Computed values

Calculations on a sheet of InRhBr6 [C2] (1 layer) with HSE06+D3 yield an energy of cleavage of 0.15 J m⁻².
Calculations on a neutral Te vacancy defect (VTe) (site 2 of 2) in Hf₅S₂Se₆Te₂ [No. 156] (pure-element reservoirs, 45-atom supercell) with rVV10 yield a formation energy of 2.51 eV.
With optB86b-vdW, we obtain for ScPtGa [No. 189] an electronic density of states near the Fermi level (within about 0.4 eV) of 0.585 states/eV per atom.
With DFT (r2SCAN), we obtain for Cd substituting for Mo in wolframite-type MgMoO4 [P2/c] (1 in 4) a computed energy of the lowest unoccupied state relative to the highest occupied state of 0.692 eV.
With mBEEF, we obtain for a substitutional Mg impurity at the Ga site (MgGa) (site 1 of 2) in γ-gallium selenide [No. 160] (sublattice concentration 1/14) (remark: doubtful: it includes the strain energy of another functional's geometry) an energy of substitution of 0.10 eV.
With DFT-PBEsol, we obtain for Ni₃PdAl₄ [No. 146] a volume of 12.6 Å^3/atom.
With DFT-PBEsol, we obtain for a substitutional Hf impurity at the La site (HfLa) in MgLa₂SnO₆ [No. 148] (sublattice concentration 1/6) a M_tot per cell of 1 Bohr magnetons and a maximum atom-resolved spin moment of 0.306 Bohr magnetons.
Calculations on the (100) facet of LaNiAgSi₂ [No. 129] (8.3 Å thin film) with vdW-DF3-opt1 yield an electron work function of 4.09 eV.
With DFT (r2SCAN), we obtain for Ru substituting for W in hexagonal WC [P-6m2] (1 in 18) an energy of substitution of 1.24 eV.
Calculations on Li9MgCo2O3 [P-3m1] with DFT-PBEsol yield a ΔHf of -0.58 eV/atom.
With hybrid DFT (HSE06), we obtain for the (100) facet of Hg₂Zn₃S₂Te₃ [No. 44] (8.4 Å thin film) a conduction band minimum below the vacuum level of 4.02 eV.
Calculations on the (101) facet of V₈Sn [No. 139] (5.8 Å thin film) with HISS (remark: doubtful: it includes the strain energy of another functional's geometry) yield an E_surf of 2.29 J m⁻².